{"formula": "CaHoCuSe3", "sg": "Cmcm", "xc": "r2SCAN", "average Bader volume of Ca [Å³]": 14.4, "average Bader volume of Ho [Å³]": 15.5, "average Bader volume of Cu [Å³]": 14.2, "average Bader volume of Se [Å³]": 31.4}
{"formula": "pyrochlore Dy2Tc2O7", "xc": "r²SCAN shifted to the HSE06 gap", "remark": "4f levels left out", "refractive index extrapolated to infinite wavelength": 2.28, "electronic contribution to the dielectric constant": 5.20, "index of refraction n for 589 nm light": 2.38, "constringence": 14, "threshold energy for direct absorption of 1 per micrometer [eV]": 3.04, "calculated offset of the absorption onset above the band gap [eV]": 0.17}
{"formula": "K2Cu3PdF12", "sg": "C2", "xc": "r²SCAN+U", "F 2p orbital occupancy per atom": 5.7, "DOS-weighted average of E − E_VBM over occupied F 2p states [eV]": -2.90}
{"formula": "Cs2AgU2S6", "sg": "C2/m", "xc": "r²SCAN+rVV10", "U spin moment magnitude (with SOC) [Bohr magnetons]": 1.42, "total spin magnetic moment with spin-orbit coupling [μB per formula unit]": 2.78}
{"formula": "Ni2Rh3Pt4", "sg": "C2/m", "xc": "r2SCAN", "net magnetic moment μ [Bohr magnetons per atom]": 0.61}
{"formula": "Tl2OsO2F4", "sg": "C2/m", "xc": "r2SCAN", "calculated band gap [eV]": 1.33}
{"formula": "Sr4Ag3Zn", "sg": "Pmm2", "xc": "r2SCAN", "average Bader volume of Sr [Å³]": 23.9, "average Bader volume of Ag [Å³]": 40.1, "average Bader volume of Zn [Å³]": 37.1}
{"formula": "HfZrP", "sg": "Pnma", "xc": "r2SCAN", "atomic volume [A^3/atom]": 18.4}